Computed values

A surface Al atom (bonded to 3 O, and to C of the adsorbate; 0.5 Å above the adsorbate-free surface's top heavy atom; one of 2 alike) beside reacted InMe3 (split into CH3In (on O) and 2 × CH3 (on Al)) on clean α-Al₂O₃(0001) surface (coverage 0.73 per nm²) was studied in PBEsol ΔSCF on r²SCAN+rVV10 geometries (remark: its lab check passed, but had no case like this; its calibration, in a metal, may not carry over; other products may be lower), where its Al 2p3/2 binding energy (referenced to the vacuum level of the adsorbate-free surface, calibrated to one measured line) equals 77.68 eV.

A surface Al atom (bonded to 6 Ni and 4 Al, and to F of the adsorbate; 0.1 Å above the adsorbate-free surface's top heavy atom; one of 2 alike) beside reacted XeF2 (split into Xe (with no bond to the surface) and 2 × F (on Al)) on bare NiAl(110) (coverage 1.08 per nm²) was studied in PBEsol ΔSCF on r²SCAN+rVV10 geometries (remark: its lab check passed, but had no case like this; its calibration, in a metal, may not carry over; other products may be lower), where its Al 2p3/2 core-level binding energy (CLBE, Fermi-level reference, aligned to one measured peak) equals 72.95 eV.